formula, functional, remark, Γ_hop per path in the second easiest direction at 25 °C [s⁻¹], Γ_hop per path in the second easiest direction at 100 °C [s⁻¹], Γ_hop per path in the second easiest direction at 250 °C [s⁻¹], Γ_hop per path in the second easiest direction at 400 °C [s⁻¹]
Pb monomer on W(100), transition-state theory on r2SCAN+rVV10, this method missed its lab check on barriers; the slab's magnetism may be an artefact, 8.6e-09, 0.00012, 5.8, 2400